Calculations on the reaction B(C2H5)3(g) → B(C2H5)2* + C2H5* (dissociative adsorption; B(C2H5)2 goes to the N atom and C2H5 to the Ga atom) at two top atoms that face each other across a trough (bare Ga and bare N) on clean GaN (10-10) (1.32 nm² cell) with r2SCAN+rVV10 yield a ΔE_ZPE of the intrinsic activation barrier (adsorbed state → TS) of -0.04 eV, a zero-point vibrational energy (ZPVE) correction to the TS energy, relative to the separated reactants of -0.06 eV, a ΔE_ZPE of adsorption, prior to reaction of -0.03 eV and a ΔE_ZPE of the product state, referenced to the separated reactants of -0.03 eV.
With r2SCAN+rVV10, we obtain for the reaction Ge-H* + Ti(OiPr)4 → Ge-OiPr* + TiH(OiPr)3 (ligand's swap with surface hydrogen) on H-passivated Ge(100)-(2×1), each dimer atom bonded to one H (1.28 nm² cell) (remark: crowded by its periodic images) a ΔE_ZPE of the intrinsic activation barrier (adsorbed state → TS) of -0.03 eV and a zero-point vibrational energy (ZPVE) correction to the TS energy, relative to the separated reactants of -0.02 eV.
With r2SCAN+rVV10, we obtain for the etch step (*Si)2(*SiH)Si• + C2F6(g) → (*Si)2(*SiH)SiF + CF3(CF2)(g) (the dangling bond taking F from C2F6) on hydrogen-passivated Si(100)-2×1 surface with one hydrogen atom on each dimer atom (1.18 nm² cell) a vibrational zero-point correction to ΔE‡ with respect to the pre-reaction adsorption complex of -0.08 eV, a zero-point vibrational energy (ZPVE) contribution to the transition state energy relative to isolated reactants of -0.06 eV, a ΔZPE_ads (before reaction) of 0.02 eV and a ZPE contribution to the overall reaction energy (reactants and products both separated) of -0.05 eV.
Calculations on the reaction O-H* + MgCp2 → O-Mg(C5H5)* + CpH (first ligand exchange) on anatase TiO2(001) surface hydroxylated with 4.7 singly coordinated (terminal) OH per nm² (1.28 nm² cell) with r2SCAN+rVV10 (remark: a structure isn't fully relaxed; charge probably enters the slab's conduction band, so it's sensitive to the k-mesh and method) yield a ΔE_ZPE of the intrinsic activation barrier (adsorbed state → TS) of -0.09 eV.
Calculations on the ligand transfer Cl* + Ga(CH3)3 → CH3* + GaCl(CH3)2, which hands CH3 to a top Ni atom (originally bonded to 5 Cl) on (10-14) NiCl2 surface (1.44 nm² cell) with r2SCAN+rVV10 (remark: the saddle may be that of another motion) yield a change in zero-point energy from the adsorbed state to the transition state of -0.03 eV and a ZPE correction to E_TS (referenced to separated reactants) of -0.01 eV.
Calculations on the reaction (O)2Al(OiPr)* + H2O → (O)2Al(OH)* + iPrOH (co-reactant's ligand exchange; following O-H* + AlMe2(OiPr) → O-AlMe(OiPr)* + CH4 and then O-H* + O-AlMe(OiPr)* → (O)2Al(OiPr)* + CH4; the grafted Al is bonded to two O and one OH of the surface) on hydroxyl-terminated α-Al2O3(0001), 15.3 bridging OH per nm² (1.37 nm² cell) with r2SCAN+rVV10 yield a ΔE_ZPE of the intrinsic activation barrier (adsorbed state → TS) of -0.10 eV, a zero-point vibrational energy (ZPVE) correction to the TS energy, relative to the separated reactants of 0.02 eV, a ΔE_ZPE of adsorption, prior to reaction of 0.12 eV and a ΔE_ZPE of the overall reaction, from separated reactants to separated products of 0.04 eV.
Calculations on the reaction N-H* + Ge(OEt)4 → N-Ge(OEt)3* + EtOH (first ligand exchange) on (0001) surface of β-Si3N4 covered with NH2 (6.0 nm⁻²) and NH (6.0 nm⁻²) (1.50 nm² cell) with r2SCAN+rVV10 yield a ΔZPE‡ relative to the adsorbed pre-reaction complex of -0.14 eV, a ZPE contribution to the barrier height measured from the separated reactants of -0.09 eV, a ΔE_ZPE for reactant adsorption before reaction of 0.05 eV and a zero-point contribution to the reaction energy, with reactants and products each at infinite separation of -0.01 eV.
With r2SCAN+rVV10, we obtain for the reaction O-GeCl3* + NH3 → O-GeCl2(NH2)* + HCl (co-reactant's ligand exchange; following O-H* + GeCl4 → O-GeCl3* + HCl; the grafted Ge is bonded to one O of the surface) on α-cristobalite SiO2(101) surface with 4.9 single silanol groups/nm² (1.63 nm² cell) a ΔZPE‡ relative to the adsorbed pre-reaction complex of -0.22 eV, a ZPE contribution to the barrier height measured from the separated reactants of -0.07 eV, a ΔE_ZPE for reactant adsorption before reaction of 0.15 eV and a zero-point contribution to the reaction energy, with reactants and products each at infinite separation of -0.04 eV.
With r2SCAN+rVV10, we obtain for the reaction CH2* → CH* + H* (decomposition of an adsorbed fragment; the group's H moves to a surface Ge atom that is three or more bonds from its site) bridging neighbouring atoms of two dimers in one row (Ge and Ge) on otherwise clean Si(001)-2×1, with its top layer of Ge (2.36 nm² cell) (remark: the surface rearranged as it relaxed) a ZPE correction to E_a of -0.20 eV.
With r2SCAN+rVV10, we obtain for the ligand transfer F* + Hhfac → hfac* + HF, which hands hfac to a top Al atom (originally bonded to 5 F) on (11-20) facet of α-AlF3 (1.39 nm² cell) a change in zero-point energy from the adsorbed state to the transition state of -0.06 eV, a ZPE correction to E_TS (referenced to separated reactants) of -0.05 eV, a zero-point vibrational energy correction to the adsorption energy before reaction of 0.01 eV and a zero-point contribution to the reaction energy with reactants and products both at infinite separation of -0.09 eV.
Calculations on the reaction AsH2C(CH3)3(g) → AsHC(CH3)3* + H* (dissociative adsorption; AsHC(CH3)3 goes to the Ga atom and H to the As atom) at the two atoms of one dimer (bare Ga and bare As) on bare GaAs(001)-c(4×4)α (the dimer is the middle one of its block, 1.28 nm² cell) with r2SCAN+rVV10 yield a ΔE_ZPE of the intrinsic activation barrier (adsorbed state → TS) of -0.11 eV, a zero-point vibrational energy (ZPVE) correction to the TS energy, relative to the separated reactants of -0.09 eV, a ΔE_ZPE of adsorption, prior to reaction of 0.02 eV and a ΔE_ZPE of the product state, referenced to the separated reactants of 0.00 eV.